Computed values

rev-vdW-DF2 gives the SiOC(CH₃)(CHC(CH₃)(O)) adsorbate on Mo(321) a shortest bond from adsorbate C to surface Mo of 2.35 Å, a shortest bond from adsorbate O to surface Mo of 2.14 Å, a shortest bond from adsorbate Si to surface Mo of 2.48 Å, a longest C-C bond length within the adsorbate of 1.51 Å, a longest C-O bond length within the adsorbate of 1.45 Å and a O-Si bond length within the adsorbate of 1.90 Å.